{"compound": "orthorhombic Cu₄Ge₂Se₃S₃", "space_group": "Pmm2", "system": "SL with (m, n) = (1, 1)", "method": "DFT-r2SCAN", "average volume per atom [Å³/atom]": 19.9}
{"compound": "tetragonal InAlAg₂La", "space_group": "P4/mmm", "system": "SL with (m, n) = (2, 2)", "method": "DFT-PBEsol", "average volume per atom [Å³/atom]": 22.4}